DFT results

DFT (r2SCAN) gives Hf2ZrPd2 in P4/mbm a Fermi-level DOS projected onto Hf 5d orbitals (per eV per Hf atom) of 0.73, a Fermi-level DOS projected onto Zr 4d orbitals (per eV per Zr atom) of 1.20 and a Fermi-level DOS projected onto Pd 4d orbitals (per eV per Pd atom) of 0.15.